Computed values

| compound | case | functional | remark | Ru 3d5/2 binding energy (referenced to the Fermi level, calibrated to one measured line) [eV] | Ru 3d5/2 chemical shift referenced to the substrate's own Ru 3d5/2 line [eV] |
|---|---|---|---|---|---|
| Ru(0001)-(2×2) with 0.25 ML of O in hcp sites | surface Ru atom (bonded to 9 Ru, and to C of the adsorbate; 1.2 Å below the adsorbate-free surface's top heavy atom) beside reacted HfCp2Me2 (split into C11H13Hf (on O) and CH3 (on Ru)), surface coverage 0.99 nm⁻² | PBEsol ΔSCF on r2SCAN+rVV10 geometries | its lab check passed, but had no case like this; other products may be lower | 279.68 | -0.32 |